Simulation summary

[rSCAN] tetragonal Hg2TeSe (P-4m2) (remark: doubtful: it includes the strain energy of another functional's geometry): ΔE_mix vs. F-43m HgTe and F-43m HgSe = 11.07 meV per atom